Ag1 Cu5 (P4/mmm) by r²SCAN -> electronic DOS in a window of about ±0.4 eV centered on the Fermi energy 0.292 states/eV per atom, G_VRH 42.40 GPa, modulus of elasticity (Hill average) 116.0 GPa, elastic tensor component C11 207.4 GPa, elastic tensor component C12 97.01 GPa, elastic tensor component C13 139.7 GPa
B4 Nb1 Ti2 (Immm), Ta_Nb, 1-in-5 replacement by r²SCAN -> electronic DOS in a window of about ±0.4 eV centered on the Fermi energy 0.283 states/eV per atom